* PdGeS3, Fe dopant on a Pd site in a sheet, 1-in-4 replacement: HSE06 theoretical gap between filled and empty levels 1.335 eV
* Ti11PbAl4O2 in Pm, pair in the far arrangement: HSE06 theoretical gap between filled and empty levels 0.000 eV
* ZrMo2O8 in P-3m1, Pd substituting for Mo, 16.7% Pd: mBEEF theoretical gap between filled and empty levels 1.394 eV
* W2O3I4 in P-1, Te dopant on an I site (site 3 of 3), 1-in-16 replacement: HSE06 (remark: doubtful: the moment doesn't fit the electron count, so bands are partly filled on this k-mesh) theoretical gap between filled and empty levels 0.000 eV, net spin moment of the cell 2 μB, largest spin moment on one atom 0.276 μB
* Sr2MnAsO6 in I4/m, N dopant on an O site (site 1 of 2), 1-in-24 replacement: HSE06 theoretical gap between filled and empty levels 0.172 eV, net spin moment of the cell 15 μB, largest spin moment on one atom 3.648 μB
* ordered GaAs0.25Sb0.75 in I-42m, Se dopant on an As site, 1-in-4 replacement: PBEsol theoretical gap between filled and empty levels 0.000 eV
* ordered In1.5Al0.5NP in Amm2, neutral N monovacancy (next to 4 In), calculated in a cell of 32 atoms: PBEsol theoretical gap between filled and empty levels 0.000 eV
* PbHfO3 in R3m, neutral O monovacancy, calculated in a cell of 35 atoms: PBEsol0 theoretical gap between filled and empty levels 2.269 eV
* CsLi2H3O3 in P21/m, P dopant on an O site (site 2 of 3), 8.33% P doping: DD-RSH-CAM theoretical gap between filled and empty levels 3.864 eV, net spin moment of the cell 1 μB, largest spin moment on one atom 0.113 μB
* AgInSe2 in R-3m, Mn dopant on an Ag site, 25% Mn doping: HSEsol (remark: doubtful: the moment doesn't fit the electron count, so bands are partly filled on this k-mesh) theoretical gap between filled and empty levels 0.000 eV, net spin moment of the cell 5 μB, largest spin moment on one atom 4.657 μB
* SrSn2 in P-3m1, Pb dopant on a Sn site, 1-in-18 replacement: PBEsol theoretical gap between filled and empty levels 0.000 eV
* YIrZn4 in F-43m, neutral Ir monovacancy, calculated in a cell of 24 atoms: HSE06 theoretical gap between filled and empty levels 0.000 eV
* In2GaN3 in R3, neutral Ga monovacancy (site 2 of 2), calculated in a cell of 24 atoms: r2SCAN theoretical gap between filled and empty levels 0.000 eV
* Ga4AlP2Sb3 in Cm, N substituting for P (next to 1 Al and 3 Ga), 1 in 6: HSE06 theoretical gap between filled and empty levels 0.125 eV
* In3NP2 in Cm: HSE06 theoretical gap between filled and empty levels 0.049 eV
* Sb4Te3 in R-3m, Mn dopant on a Sb site (site 4 of 4), 12.5% Mn doping: PBE0 (remark: doubtful: the moment doesn't fit the electron count, so bands are partly filled on this k-mesh) theoretical gap between filled and empty levels 0.000 eV, net spin moment of the cell 4.125 μB, largest spin moment on one atom 4.384 μB
* La5Y3Sb8 in R-3m: HSE06 theoretical gap between filled and empty levels 0.000 eV
* Sn2Si5 in C2/m, Bi dopant on a Si site (site 2 of 5), 1-in-30 replacement: r2SCAN theoretical gap between filled and empty levels 0.000 eV
* Be2SnSiP4 in I-4, Cu substituting for Be (site 1 of 2), 1 in 10: HSE06 theoretical gap between filled and empty levels 0.000 eV
* Al2B5N7 in Cm, neutral Al monovacancy, calculated in a cell of 70 atoms: DD-r2SCANH theoretical gap between filled and empty levels 0.758 eV, net spin moment of the cell 3 μB, largest spin moment on one atom 0.506 μB
* ordered SnS0.5SeTe0.5 in C2/m: r2SCAN+rVV10+SOC theoretical gap between filled and empty levels 0.098 eV
* pyrochlore Ca2Nb2O7, Ag dopant on a Ca site, 1-in-8 replacement: HSE06 theoretical gap between filled and empty levels 1.775 eV, net spin moment of the cell 1 μB, largest spin moment on one atom 0.448 μB
* Ag2CdSnSe4 in Pm: HSE06 theoretical gap between filled and empty levels 0.031 eV
* SrRuOsO6 in P312, N dopant on an O site, 16.7% N doping: LDA (remark: doubtful: the moment doesn't fit the electron count, so bands are partly filled on this k-mesh) theoretical gap between filled and empty levels 0.000 eV
* AgCdInSe3 in Cm, Au substituting for Cd, 1 in 6: r2SCAN theoretical gap between filled and empty levels 0.000 eV
* cubic SrTiO3 in Pm-3m, In substituting for Sr, 1 in 8: DD-RSH-CAM theoretical gap between filled and empty levels 1.606 eV, net spin moment of the cell 1 μB, largest spin moment on one atom 0.573 μB
* ZrSnS3Se in P3m1, Ta substituting for Zr (site 2 of 2), 1 in 6: rev-vdW-DF2 theoretical gap between filled and empty levels 0.000 eV
* MgGeSn2O6 in R3, Ga dopant on a Sn site (site 2 of 2), 1-in-8 replacement: GW (G₀W₀@HSE06) theoretical gap between filled and empty levels 2.088 eV
* CuSiO3 in Pmma: optB88-vdW+U (remark: not the ground state) theoretical gap between filled and empty levels 1.586 eV
* Sn3Ge4Te7 in Cm, Al dopant on a Sn site (site 3 of 3), 1-in-12 replacement: HSE06 theoretical gap between filled and empty levels 0.000 eV
* SnGe3Si10 in Cm, neutral Ge monovacancy (site 3 of 3), calculated in a cell of 28 atoms: r2SCAN theoretical gap between filled and empty levels 0.000 eV
* CaV2O5 in P21/m: GW (G₀W₀@HSE06) theoretical gap between filled and empty levels 3.995 eV